## rhombohedral YTlNa2Cl6 (R-3)
r2SCAN+rVV10 results
calculated SOC-corrected minimum direct gap: 4.45 eV

## tetragonal SnGaRhNiLa (P4/nmm)
DFT (r2SCAN) results
nearest-neighbour Rh–Ga distance: 2.48 Å
nearest-neighbour Ni–Sn distance: 2.56 Å
nearest-neighbour La–Ni distance: 3.29 Å

## Ba2HTeF (I-4m2)
r2SCAN + SOC results
electronic band gap at the r2SCAN+SOC level: 2.00 eV

## orthorhombic CuSmTeS (Pbca)
DFT (r2SCAN) results
Bader partial charge averaged over Sm sites: 1.86 e
Bader partial charge averaged over Cu sites: 0.20 e
Bader partial charge averaged over Te sites: -0.80 e
Bader partial charge averaged over S sites: -1.27 e

## hexagonal Sn3Ni2 (P63/mmc)
DFT (r2SCAN) results
Bader partial charge averaged over Ni sites: -0.48 e
Bader partial charge averaged over Sn sites: 0.32 e

## tetragonal Pt2RhCaB (P4/mmm)
DFT (r2SCAN) results
density of states at the Fermi energy: 0.095 per eV per atom

## EuH2 (Pnma)
DFT (r2SCAN) results
VB effective density of states at 300 K: 4.1e+21 per cm³
splitting between the top valence band and the next same-spin band: 0.00 eV
separation of the valence-band edges of the two spin channels: 2.87 eV

## monoclinic C6H12CaCoO12 (C2/c)
hybrid DFT (HSE06) results
calculated lowest direct bandgap: 4.91 eV

## rhombohedral VCr2CeO6 (R3)
r2SCAN+U results
splitting between the top valence band and the next same-spin band: 1.16 eV
separation of the valence-band edges of the two spin channels: 1.86 eV

## trigonal Hf2TeSe3 (P-3m1)
r2SCAN+rVV10 results
electron effective mass: 0.37 m_0

## orthorhombic Tc4LaGe2 (Cmmm)
DFT (r2SCAN) results
E_f: -0.46 eV atom⁻¹

## monoclinic Pt2RhGe4 (C2/m)
DFT (r2SCAN) results
number of 4d electrons per rhodium atom in filled states: 8.4
centroid of the occupied Rh 4d PDOS (EF = 0): -2.98 eV
number of 5d electrons per platinum atom in filled states: 8.9
centroid of the occupied Pt 5d PDOS (EF = 0): -4.14 eV
number of 4s electrons per germanium atom in filled states: 1.5
centroid of the occupied Ge 4s PDOS (EF = 0): -8.83 eV

## MnPdAu4 (C2/m)
DFT (r2SCAN) results
number of 3d electrons per manganese atom in filled states: 5.4
centroid of the occupied Mn 3d PDOS (EF = 0): -3.54 eV
number of 4d electrons per palladium atom in filled states: 9.5
centroid of the occupied Pd 4d PDOS (EF = 0): -2.39 eV
number of 5d electrons per gold atom in filled states: 9.7
centroid of the occupied Au 5d PDOS (EF = 0): -4.53 eV

## MoNi3Pt3 (P63/m)
DFT (r2SCAN) results
Mo 4d contribution to N(EF) in states per eV per Mo atom: 0.86
Ni 3d contribution to N(EF) in states per eV per Ni atom: 0.66
Pt 5d contribution to N(EF) in states per eV per Pt atom: 0.54

## orthorhombic WNa2O2F4 (Pbcn)
DFT (r2SCAN) results
⟨V_Bader⟩(Na): 8.3 Å3
⟨V_Bader⟩(W): 8.9 Å3
⟨V_Bader⟩(O): 16.7 Å3
⟨V_Bader⟩(F): 16.0 Å3

## hexagonal InY4N2S (P-6m2)
DFT (r2SCAN) results
mean imaginary part of the interband dielectric function from 800 to 2500 nm: 13